At the BEEF-vdW level, NbCrCo (Imma) (at 3 GPa) shows a DOS near EF (about ±0.2 eV) of 1.428 states/eV per atom.
At the HSE06 level, SrAg₄P₂ (R3̄m) shows a DOS near EF (about ±0.2 eV) of 0.030 states/eV per atom, a Hill-averaged shear modulus GH of 26.97 GPa, a Hill Young's modulus EH of 71.56 GPa, an elastic modulus C11 of 129.1 GPa, an elastic modulus C12 of 63.63 GPa and an elastic modulus C13 of 36.68 GPa.
At the LDA+SOC level, AgRh₂Si (P4/mmm) shows a DOS near EF (about ±0.2 eV) of 0.474 states/eV per atom and an average electron speed at the Fermi level of 5.073 10⁵ m/s.
At the LDA level, MoPd₂ (Immm) shows a DOS near EF (about ±0.2 eV) of 0.704 states/eV per atom and an average electron speed at the Fermi level of 4.544 10⁵ m/s.
At the r2SCAN level, Ti₃MoIr₂ (Cmmm) (-0.5% biaxial strain in the (001) plane) shows a DOS near EF (about ±0.2 eV) of 0.387 states/eV per atom, a strain energy of 0.958 meV per atom and an average in-plane stress (σxx + σyy)/2 (tensile > 0) of -1.773 GPa.
At the LDA (VWN) level, Ca₂Sn₂AsP (P4mm) shows a DOS near EF (about ±0.2 eV) of 0.239 states/eV per atom.
According to vdW-DF3-opt1, RhCuAs (F4̄3m) has a DOS near EF (about ±0.2 eV) of 0.663 states/eV per atom, an average electron speed at the Fermi level of 5.890 10⁵ m/s, a Hill-averaged shear modulus GH of 20.31 GPa, a Hill Young's modulus EH of 58.42 GPa, an elastic modulus C11 of 168.0 GPa and an elastic modulus C12 of 151.9 GPa.
According to LDA, WSi (P4/nmm) has a DOS near EF (about ±0.2 eV) of 0.242 states/eV per atom and an average electron speed at the Fermi level of 4.745 10⁵ m/s.
At the HSE06 level, alpha-ThSi2-type LaSi₂ shows a DOS near EF (about ±0.2 eV) of 0.334 states/eV per atom.
At the r2SCAN level, MgTi5 (P-6m2) (at 15 GPa) shows a DOS near EF (about ±0.2 eV) of 0.799 states/eV per atom.
At the LDA level, Hf₂ZnGa (P4/mmm) shows a DOS near EF (about ±0.2 eV) of 0.736 states/eV per atom and an average electron speed at the Fermi level of 3.643 10⁵ m/s.
At the HSE06 level, Ba2Au4ZnGaIn2 (C222) (+2% biaxial strain in the (001) plane) (remark: doubtful) shows a DOS near EF (about ±0.2 eV) of 0.458 states/eV per atom.
According to r2SCAN+rVV10, SrPdSb (P6₃/mmc) has a DOS near EF (about ±0.2 eV) of 0.754 states/eV per atom.
At the PBEsol level, PrPdSn (P6̄2m) shows a DOS near EF (about ±0.2 eV) of 2.602 states/eV per atom, a spin polarization near the Fermi level of 90.35 % and a largest atomic spin magnetic moment of 2.065 μ_B.
At the vdW-DF3-opt2 level, InGa₄P₄Sb (R3m) (on the lattice of InGa4As4Sb) shows a DOS near EF (about ±0.2 eV) of 0.109 states/eV per atom.
At the r2SCAN level, Mg₆AlIn (P4/mmm) shows a DOS near EF (about ±0.2 eV) of 0.400 states/eV per atom.
At the MS2 level, LaCo₂B₂ (I4/mmm) (-3% biaxial strain in the (001) plane) shows a DOS near EF (about ±0.2 eV) of 0.464 states/eV per atom.
At the WC level, Mg₃TiRh₄ (P4/mmm) shows a DOS near EF (about ±0.2 eV) of 0.390 states/eV per atom.
According to r2SCAN, PdAl (P2₁3) (+1% biaxial strain in the (001) plane) has a DOS near EF (about ±0.2 eV) of 0.257 states/eV per atom, a strain energy of 2.454 meV per atom and an average in-plane stress (σxx + σyy)/2 (tensile > 0) of 2.705 GPa.
According to PBEsol, ScNb₂Mn₃ (P4/mmm) has a DOS near EF (about ±0.2 eV) of 0.911 states/eV per atom, a spin polarization near the Fermi level of -47.32 % and a largest atomic spin magnetic moment of 0.598 μ_B.
According to LDA, NbSnS₂Se₂ (P6̄m2) (at 0.5 GPa) has a DOS near EF (about ±0.2 eV) of 0.579 states/eV per atom.
At the r2SCAN+SOC level, MnCoPtNi (Pmmm) (-1.5% biaxial strain in the (001) plane) shows a DOS near EF (about ±0.2 eV) of 0.546 states/eV per atom, a largest atomic spin magnetic moment of 3.765 μ_B and a largest orbital moment magnitude on any atom of 0.067 μ_B.
According to rVV10, CV2 (P-3m1) (+2.4% uniaxial strain along [11-20], other dimensions held) has a DOS near EF (about ±0.2 eV) of 0.546 states/eV per atom, an average electron speed at the Fermi level of 2.064 10⁵ m/s, a strain energy of 7.848 meV per atom and a longitudinal stress in uniaxial tension (+) or compression (−) of 9.562 GPa.
According to PBEsol, Ti₂CuAl₃ (R3̄m) (+0.75% biaxial strain in the (11-20) plane) has a DOS near EF (about ±0.2 eV) of 0.946 states/eV per atom, a spin polarization near the Fermi level of -5.57 %, a largest atomic spin magnetic moment of 0.155 μ_B, a strain energy of 1.530 meV per atom and an average in-plane stress (σxx + σyy)/2 (tensile > 0) of 2.190 GPa.
At the r2SCAN level, Mo₆RuCo (Pm3̄) (on the lattice of V6RuCo) (remark: doubtful) shows a DOS near EF (about ±0.2 eV) of 1.097 states/eV per atom.
According to r2SCAN, EuRhSi (P4/nmm) has a DOS near EF (about ±0.2 eV) of 0.729 states/eV per atom, a spin polarization near the Fermi level of 41.83 %, a Hill-averaged shear modulus GH of 44.76 GPa, a Hill Young's modulus EH of 107.4 GPa, an elastic modulus C11 of 165.8 GPa and an elastic modulus C12 of 61.67 GPa.
According to HISS+SOC, TaNb2C2 (Immm) (on the lattice of ZrNb2C2) has a DOS near EF (about ±0.2 eV) of 0.275 states/eV per atom.
At the WC+SOC level, Nb₃Ru (Pm3̄n) shows a DOS near EF (about ±0.2 eV) of 0.737 states/eV per atom.
At the PBEsol level, Ni₅InTe (P4/mmm) shows a DOS near EF (about ±0.2 eV) of 0.579 states/eV per atom, a Hill-averaged shear modulus GH of 47.71 GPa, a Hill Young's modulus EH of 130.1 GPa, an elastic modulus C11 of 188.3 GPa, an elastic modulus C12 of 136.0 GPa and an elastic modulus C13 of 144.6 GPa.
At the HSE06 level, K₂MnI₅Br (I4mm) (on the lattice of Rb2MnI5Br) shows a DOS near EF (about ±0.2 eV) of 0.151 states/eV per atom, a spin polarization near the Fermi level of 50.41 % and a largest atomic spin magnetic moment of 3.932 μ_B.
At the r2SCAN level, Sc₃Ir₂Zn (P4/mmm) (remark: doubtful) shows a DOS near EF (about ±0.2 eV) of 0.274 states/eV per atom.
At the PBEsol level, HfTiAsP (P6₃mc) shows a DOS near EF (about ±0.2 eV) of 0.286 states/eV per atom, a Hill-averaged shear modulus GH of 90.03 GPa, a Hill Young's modulus EH of 223.1 GPa, an elastic modulus C11 of 223.1 GPa, an elastic modulus C12 of 88.66 GPa and an elastic modulus C13 of 103.5 GPa.